{"compound": "clean (110) surface of molybdenum", "system": "reaction SiH2(NEt2)2 → C8H21N2Si* + H* (by C-H scission; SiH2(NEt2)2 = bis(diethylamino)silane) at a full inhibitor layer of butanethiol (bound by BuSH → C4H9S* + ½ H2; 5.9 per nm²), less one molecule per cell,, surface cell area 1.54 nm²", "method": "rev-vdW-DF2//r²SCAN+rVV10", "remark": "not checked against measurements", "reaction energy to the adsorbed products, relative to the separated reactants [eV]": 0.35}
{"compound": "the reaction SiHN(CH3)2* → N(CH3)2* + SiH* on Ni/Si-terminated NiSi(111)", "method": "RPBE//rev-vdW-DF2", "transition-state energy relative to the adsorbed reactant [eV]": 0.05}
{"compound": "loss of one H atom from adsorbed CHOH to the surface, forming COH* and H*, on Si-terminated NiSi2(111)", "method": "harmonic transition-state theory on optB88-vdW//rev-vdW-DF2", "remark": "the same calculation in rev-vdW-DF2 missed its lab check on barriers", "log10 kf(200 °C) in s⁻¹": -1.1, "log10 kf(300 °C) in s⁻¹": 1.4, "log10 kf(400 °C) in s⁻¹": 3.1, "log₁₀(k_−1/s⁻¹), reverse step, per site with θ = 1 for each reacting adsorbate, T = 300 °C": 5.8}
{"compound": "SiGe", "space_group": "F-43m", "system": "recoiling Ge atom, bonded to 4 Si, 144-atom cell at 0 K, kicked along [1 0.08 0.09], 55° from pointing at a bonded neighbour, on a line that passes 1.4 Å from the Si atom 4.4 Å ahead, one trajectory after a recoil of 20.6 eV", "method": "r²SCAN molecular dynamics", "t(E_pot,max) [fs]": 142.3, "distance between the recoiling atom and its original site at the time of maximum PE [angstrom]": 3.92, "shortest Ge-Ge interatomic distance in the supercell during the trajectory [angstrom]": 2.01, "Ge–Si distance of closest approach in the simulation cell [angstrom]": 1.89, "shortest Si-Si interatomic distance in the supercell during the trajectory [angstrom]": 2.00}
{"compound": "free pair of neutral manganese and bromine atoms", "system": "b = 0 trajectory on the lowest electronic state found, as a function of relative translational energy", "method": "scalar-relativistic LDA", "remark": "not checked against measurements", "r_min at 1 eV [angstrom]": 1.674, "r_min at 3 eV [angstrom]": 1.609, "r_min at 10 eV [angstrom]": 1.465, "r_min at 30 eV [angstrom]": 1.269, "r_min at 100 eV [angstrom]": 1.014, "r_min at 300 eV [angstrom]": 0.792}
{"compound": "wurtzite ZnO with Na on 25% of the cation sites and Ga on 25% of the cation sites", "system": "stress-free, one quasi-random Zn24Na12Ga12O48 cell, uniform polarization reversal through the layered hexagonal structure", "method": "r2SCAN meta-GGA", "remark": "the same calculation in r2SCAN+rVV10 missed its lab check; real films switch at far lower fields", "Ec (intrinsic, max. path slope, forward) [MV/cm]": 13.9, "intrinsic coercive field for backward switching, from the steepest slope of the energy path [MV/cm]": 14.0}
{"compound": "the gas-phase dissociation PhEt → C8H9 (SMILES C[CH]c1ccccc1) + H", "system": "parent molecule: ethylbenzene", "method": "PBE0-D3(BJ)//ωB97X-D3(BJ)", "remark": "not checked against measurements", "bond dissociation energy (BDE) at 0 K [eV]": 3.52}
{"compound": "NH4⁺-assisted Ga–N cleavage by aqueous HF2⁻ in the Ga(OH)2(H2O)-NHGa(OH)2(H2O) model of GaN", "system": "1 M pre-complexed etchant, +3 explicit H2O, new metal-ligand bond forms first", "method": "LC-ωPBE-D3(BJ)/SMD//B3LYP-D4", "remark": "this method missed its lab check; includes the metal's uptake of water; the metal may hold too few waters; forms with a further bridge, which can be much lower, were left out", "reactant-complex free energy at 25 °C, referenced to the free reactants [kJ mol⁻¹]": -10.7, "free energy of the Ga–F bond-forming transition state TS1 relative to the isolated reactants at 25 °C [kJ mol⁻¹]": 11.5, "free energy of intermediate 1 (bond not yet cleaved, new ligand other than water bound to the metal) at 25 °C with respect to the separated reactants [kJ mol⁻¹]": -22.0, "Gibbs energy at 25 °C of the second transition state, where the gallium–fluorine bond forms, referenced to infinitely separated reactants [kJ mol⁻¹]": 4.0, "Gibbs free energy change at 25 °C from the separated reactants to the second intermediate, with the bond intact and a new non-water ligand on the metal center [kJ mol⁻¹]": -31.9, "relative Gibbs energy of TS3 (Ga-N scission, 25 °C, separated reactants = 0) [kJ mol⁻¹]": 21.2}
{"compound": "perovskite SrHfO3 with 1 La for Sr and 1 N for O in 8 formula units", "system": "lowest arrangement found, stress-free, space group Pm, pseudocubic axes a ≤ b ≤ c", "method": "GGA-PBEsol", "remark": "not checked against measurements; the cell is polar, so this may be a frozen ferroelectric's response; includes local shifts around the defects", "ionic polarization P_ion (nominal charges) [μC cm⁻²]": 1.4}
{"compound": "molybdenum disilicide", "space_group": "I4/mmm, #139", "system": "C11b phase, under uniaxial tensile stress along [110]", "method": "r2SCAN meta-GGA", "minimum acoustic wave modulus ρv_min² (10% strain in tension) [GPa]": 109.7}
{"compound": "amorphous 1:1:4 indium-gallium-zinc oxide", "system": "O atom (bonded to 1 In, 1 Ga and 2 Zn at 1.90 to 2.17 Å), melt-quench model no. 1, without defects", "method": "r2SCAN meta-GGA", "remark": "such values missed their lab check; a learned potential made the glass", "NQCC C_Q for ¹⁷O [MHz]": -2.15, "electric field gradient asymmetry parameter": 0.79}
{"compound": "single Cu adatom on a single pseudomorphic layer of Pt on Ir(111)", "method": "RPBE", "remark": "the same calculation in r2SCAN+rVV10 missed its lab check on metal adatoms; the added element's arrangement is assumed", "adatom adsorption energy, E_ads = E(slab+atom) − E(slab) − E(atom) [eV]": -2.516}
{"compound": "Y2Rh3Ge", "space_group": "R-3m, #166", "method": "RPBE + Boltzmann transport", "remark": "the same calculation in r2SCAN missed its lab check", "a-axis electron mean free path at 295 K, ρλ/ρph [nm]": 4.67, "EMFP at 295 K, ∥ c (ρλ product / phonon-limited resistivity) [nm]": 4.63, "current-weighted electron mean free path along the a axis at 295 K [nm]": 5.56, "current-weighted electron MFP along c at 295 K [nm]": 5.00}
{"compound": "gallium zinc oxide (amorphous, 1 Ga per 1 Zn)", "system": "O atom (bonded to 2 Ga and 1 Zn; 3.82 Å from the defect) at interstitial H (charge -1; as a hydroxyl; nearest metals Ga at 2.4 Å, Zn at 2.4 Å, Ga at 2.7 Å, Ga at 2.8 Å and Ga at 2.8 Å)", "method": "r2SCAN meta-GGA", "remark": "not checked against measurements; a learned potential made the glass; metals trap two of the electrons, and in HSE06 such forms are almost never as stable as charge +1; includes a lasting rearrangement of the glass; without the cell's charged background, about 0.2 eV higher per unit of positive charge; with the core hole its sign may differ", "initial-state O 1s binding energy relative to the average for oxygen in the defect-free film [eV]": 0.46, "initial-state O 1s core-level binding energy shift relative to the same atom in the defect-free structure [eV]": 0.04}
{"compound": "indium gallium oxide (amorphous, 1 In per 5 Ga)", "system": "O atom (bonded to 1 In and 2 Ga; 2.72 Å from the defect) at an O vacancy (charge 0; the missing O was bonded to 1 In and 3 Ga; nearest metals Ga at 1.3 Å, In at 2.2 Å, Ga at 2.4 Å, Ga at 3.0 Å and In at 3.5 Å)", "method": "HSE06 on r²SCAN geometries", "remark": "such values missed their lab check; a learned potential made the glass", "NQCC C_Q for ¹⁷O [MHz]": 4.00}
{"compound": "amorphous SiO2 surface with an OH density of 4.1 nm⁻²", "system": "bis(ethylcyclopentadienyl)ruthenium adsorbed on a full inhibitor layer of methanesulfonic acid (bound by MeSO3H + OH* → CH3SO3* + H2O; 3.4 per nm²), lateral cell area 1.45 nm², under 10 Pa of gas", "method": "transition-state theory on rev-vdW-DF2//r²SCAN+rVV10", "remark": "not checked against measurements; one patch of a glass that a learned potential made; the slab has a lower form; with estimated vibrations", "log10(equilibrium coverage) of the molecularly adsorbed species at 250 °C, as a fraction of sites and with reactions neglected": -8.6}
{"compound": "Si–N bond cleavage in the silicon nitride cluster model Si(NH2)2(OH)-NHSiH3 by HF with HCl in aqueous solution", "system": "3 more waters included explicitly, 1 mol dm⁻³ etchant with its components already associated, proceeds associatively", "method": "ωB97M-V/SMD//B3LYP-D4", "remark": "this method missed its lab check; probably overstates the barrier, as another protonated group would leave first; ωB97M-V's Si-N barriers are far below those from measured etch rates", "ΔG‡ component at 25 °C from the electronic energy in vacuum [kJ mol⁻¹]": 55.9, "continuum solvation term of the activation Gibbs energy ΔG‡ at 25 °C [kJ mol⁻¹]": -14.8, "zero-point energy contribution to the Gibbs free energy of activation at 25 °C [kJ mol⁻¹]": -5.5, "thermal enthalpy contribution to the Gibbs free energy of activation at 25 °C [kJ mol⁻¹]": -8.0, "entropic component of the activation free energy (−TΔS, 25 °C) [kJ mol⁻¹]": 17.6}
{"compound": "surface reaction NH3* + O* ⟶ NH2* + OH* on the Co(0001) slab", "method": "rev-vdW-DF2", "transition-state N–H bond length for the bond being broken [angstrom]": 2.04, "H-O bond length in the transition state (forming bond) [angstrom]": 1.00, "ν‡ (magnitude of the imaginary frequency, fixed slab) [cm⁻¹]": 133, "transition-state net Bader charge of the adsorbate [e]": -0.94, "ZPE correction to the forward barrier [eV]": -0.11}
{"compound": "free pair of neutral titanium and lead atoms", "system": "b = 0 trajectory on the lowest electronic state found, as a function of relative translational energy", "method": "scalar-relativistic PBE0", "remark": "not checked against measurements", "r_min at 300 eV [angstrom]": 0.894, "r_min at 1000 eV [angstrom]": 0.652, "r_min at 3000 eV [angstrom]": 0.4637}
{"compound": "otherwise H-covered Si(001)-2×1", "system": "reaction H2S(g) → SH* + H* (dissociative adsorption) at the two atoms of one dimer (bare Si and bare Si), 2.36 nm² cell", "method": "r²SCAN+rVV10", "remark": "this method missed its lab check on barriers", "forward reaction barrier from the adsorbed state [eV]": 0.06, "transition-state energy relative to the separated reactants [eV]": -0.67, "Eb,rev from an intermediate state [eV]": 2.11}
{"compound": "clean (110) surface of tungsten", "system": "reaction [C3H8N]* + Hf(NMe2)4 → NMe2* + [C3H8N]Hf(NMe2)3* (Hf(NMe2)4 = tetrakis(dimethylamido)hafnium) at a full inhibitor layer of trimethylamine (bound by NMe3 → C3H8N* + ½ H2; 3.4 per nm²), lateral cell area 1.48 nm², under 10 Pa of gas", "method": "transition-state theory on r²SCAN+rVV10", "remark": "not checked against measurements; a structure isn't fully relaxed; from a constrained structure, not a true saddle; the final products' energy is unknown; with estimated vibrations", "base-10 logarithm of the per-site net rate in s⁻¹ at 150 °C, assuming no competing reactions": -28.1, "base-10 logarithm of the per-site net rate in s⁻¹ at 250 °C, assuming no competing reactions": -24.0, "base-10 logarithm of the per-site net rate in s⁻¹ at 350 °C, assuming no competing reactions": -21.2}
{"compound": "dissociation of gas-phase TeO2F2⁺ into TeOF2⁺ and O", "method": "ωB97M-V//ωB97X-D3(BJ)", "remark": "not checked against measurements; unsure, as CCSD(T) disagrees", "energy change on dissociation at 0 K [eV]": 0.61}
{"compound": "cyclo[C(CHCH2)CHCHCHCH]* ⟶ cyclo[C(CHCH)CHCHCHCH]* + H* on RuAl(100) with Al termination", "method": "r²SCAN+rVV10//rev-vdW-DF2", "remark": "the same calculation in rev-vdW-DF2 missed its lab check", "transition-state energy relative to the adsorbed reactant [eV]": 1.25}
{"compound": "gas-phase reaction CoCl → Co + Cl", "method": "CCSD(T)//PBE0-D3(BJ)", "remark": "a large T1 diagnostic", "bond dissociation energy at 298 K (as an enthalpy) [kJ mol⁻¹]": 317.6}